DFT results

Compound & Symmetry & Method & Mean atomic volume [Å³ per atom] \\
\hline
Ni8GaSi2 & C2/m, No. 12 & r²SCAN & 10.8 \\
La2Ni & P-62m, No. 189 & r²SCAN & 27.0 \\